First-principles data

Pt3PdGe4 (Pm, No. 6) was studied in DFT (PBEsol), where its bulk modulus B equals 161 GPa.
Co4PtNi4 (I4/mmm, No. 139) was studied in EAM (force field), where its bulk modulus B equals 185 GPa.
Within SevenNet-0 (machine-learned potential), YInPbCl6 (P312, No. 149) is found to have a bulk modulus B of 17 GPa.
Within DFT (r2SCAN), ScFeC2 (P4/nmm) (remark: doubtful) is found to have a bulk modulus B of 172 GPa.
xenon(IV) fluoride (I4/m, No. 87) was studied in PET-MAD-S 1.6+D3(BJ) (machine-learned potential), where its bulk modulus B equals 17 GPa.
Within DFT (r2SCAN), Sc2TeS (P4/mmm) (on the lattice of Sc2TeSe) is found to have a bulk modulus B of 64 GPa.
ordered Hf0.25Zr0.75Zn2 (P3m1, No. 156) was studied in MACE-MPA-0 (machine-learned potential), where its bulk modulus B equals 93 GPa.
Within PET-OMat-S+D3(BJ) (machine-learned potential), Ca2CrO3Cl (P4/nmm, No. 129) is found to have a bulk modulus B of 86 GPa.
Cr2In2C (P6_3/mmc, No. 194) was studied in PET-OMat-S (machine-learned potential), where its bulk modulus B equals 96 GPa.
NiAg3 (P6_3/mmc, No. 194) was studied in EAM (force field), where its bulk modulus B equals 114 GPa.
Within DFT (r2SCAN), Mn5B3 (I4/mcm, No. 140) is found to have a bulk modulus B of 194 GPa.
Ru4NiCu5 (P3m1, No. 156) was studied in MACE-MPA-0 (machine-learned potential), where its bulk modulus B equals 189 GPa.
Within EAM (force field), Co3Pt2PdNi6 (Pmm2, No. 25) is found to have a bulk modulus B of 191 GPa.
La3RuPb (Pm-3m) was studied in PET-OMAD-S (machine-learned potential), where its bulk modulus B equals 51 GPa.
Within DFT (PBEsol), Pd2AuAgSn4 (P-3m1, No. 164) (same cell size and shape as Pd2AuCuSn4) is found to have a bulk modulus B of 131 GPa.
Within MACE-MPA-0 (machine-learned potential), Ba2CuO2ClBr (I4mm) is found to have a bulk modulus B of 43 GPa.
Ba2PtPdPb4 (Amm2) was studied in MACE-MPA-0 (machine-learned potential), where its bulk modulus B equals 36 GPa.
Co4PtNi3 (C2/m) was studied in EAM (force field), where its bulk modulus B equals 181 GPa.
Within DFT (LDA), NbMo (Pm-3m, No. 221) is found to have a bulk modulus B of 243 GPa.
Within PET-OMat-S (machine-learned potential), Rb2CdPbTe4 (P4/nbm, No. 125) is found to have a bulk modulus B of 17 GPa.
Within SevenNet-0 (machine-learned potential), CrRu2Rh6 (C2/m, No. 12) is found to have a bulk modulus B of 242 GPa.
Y3ZrAs4 (Cmmm) was studied in DFT (r2SCAN), where its bulk modulus B equals 92 GPa.
Within rVV10, C9H4IN3S2 (P21/c) (remark: doubtful: it relaxed to a cell whose proportions differ from the given one's by over 8%) is found to have a bulk modulus B of 14 GPa.
Ba2Sc2O5 (P4/mmm, No. 123) (under 20 GPa) was studied in hybrid DFT (HSE06), where its bulk modulus B equals 194 GPa.
Within DFT (PBEsol), Hf6NO (R-3, No. 148) is found to have a bulk modulus B of 159 GPa.
Within DFT (PBEsol), RaSrSTe (R3m, No. 160) (same cell size and shape as BaSrSTe) is found to have a bulk modulus B of 47 GPa.
Within DFT (r2SCAN), Y2Mg3Si2 (C2/m) is found to have a bulk modulus B of 65 GPa.
La2Bi2In2O (I4/mmm, No. 139) was studied in DFT (r2SCAN), where its bulk modulus B equals 42 GPa.
Within hybrid DFT (HSE06), Ga2PN (Pmc21) is found to have a bulk modulus B of 127 GPa.
Within MACE-MPA-0 (machine-learned potential), Re6CoNi (P-6m2, No. 187) is found to have a bulk modulus B of 328 GPa.
La5As4Bi (I4/mmm, No. 139) was studied in DFT (PBEsol), where its bulk modulus B equals 66 GPa.
PtCoGeSi (P4mm, No. 99) (same cell size and shape as PtTiGeSi) was studied in DFT (PBEsol), where its bulk modulus B equals 99 GPa.